Calculated properties

When interstitial Au in alpha-As2Te3 (C2/m) is calculated with r2SCAN+rVV10 (remark: this charge state isn't settled), the distance between Au and its nearest neighbor As in the +1 charge state is 2.56 Å and the distance between Au and its nearest neighbor As in the -1 charge state is 2.51 Å.